Calculated properties

Within SevenNet-l3i5+D3(BJ) (machine-learned potential), magnesium oxide (MgO) [P42/mnm, #136] (-2% uniaxial strain parallel to [001]) is found to have an energy relative to the unstrained structure of 1.799 meV atom⁻¹ and a uniaxial stress σ (positive in tension) of -2.338 GPa.